Computed values

NiPdPt2Sn2 intermetallic [Pm] was studied in PBEsol, where its theoretical E_gap equals 0.00 eV.
Within HSE12s, the (110) surface plane of Mg3PtAu2 intermetallic [P4/mmm] (t_film = 6.7 Å) is found to have a theoretical E_gap of 0.00 eV.